Compound & Space group & Theory & Compression modulus [GPa] \\
\hline
ordered W$_{0.5}$Mo$_{0.5}$ & Fd-3m & HSE & 309 \\
intermetallic LaAgZn$_{2}$ & Fm-3m & HSE & 62 \\
ordered HfS$_{0.5}$Se$_{1.5}$ & Fmm2 & rVV10 & 83 \\
La2Mg5Si3 & P4mm & PET-MAD-S 1.6 (machine-learned potential) & 60 \\
intermetallic HfVNi$_{4}$ & Pmmn & PET-OMat-S (machine-learned potential) & 173 \\
intermetallic Co$_{3}$PtNi$_{4}$ & P4/mmm & EAM (force field) & 181 \\
intermetallic BaZn$_{2}$ & Imma & MACE-MPA-0 (machine-learned potential) & 28 \\
intermetallic Ti$_{2}$Au$_{4}$Cd$_{3}$ & P-3m1 & GGA-PBEsol & 130 \\
potassium ytterbium selenide KYbSe$_{2}$ & P6$_{3}$/mmc & GGA-PBEsol & 41 \\
intermetallic Ca$_{8}$Rh & Fm-3m & r²SCAN & 19 \\
Ti$_{2}$ReIr$_{2}$CoAl$_{2}$ & P-4m2 & r²SCAN & 224 \\
V2WMn2 & R-3m & GGA-PBEsol & 264 \\
Hf2ZrCo3 & P4/mmm & GGA-PBEsol & 154 \\
magnesium copper indium telluride MgCuInTe$_{3}$ & Cm & HSE & 42 \\
intermetallic MoAu$_{3}$ & R-3m & HSE & 179 \\
intermetallic Cr$_{2}$Ir$_{3}$Pt$_{3}$ & Fmmm & PET-OMat-S (machine-learned potential) & 221 \\